- Ba3Te4I2 in C2/c: r2SCAN+rVV10 crystal density 5.20 g/cm^3, cohesive energy of the solid 3.79 eV atom⁻¹
- +1.5% strained surface of H$_{3}$CO–Si(O)(O)–CH$_{2}$–Si–Cl dimers: DFT (PBE) combined strain and steric hindrance energy 0.93 eV per dimer, electron removal energy 4.00 eV
- YZr$_{4}$AlC$_{4}$ in R3m, No. 160: DFT (r2SCAN) atomic volume 16 Å³ per atom
- fluorite-type LaH$_{2}$ in Fm$\bar{3}$m, No. 225, (110) surface plane: r2SCAN+rVV10 surface energy 1.1 J/m^2